Calculations on TiGeO2 (P2/m) with r2SCAN+U yield a magnetization M of 0.00 μ_B/atom.